Simulation summary

r²SCAN run on La4Co3MnO12 (P-1, No. 2) finished: calculated band gap in the semiconducting spin channel = 1.54 eV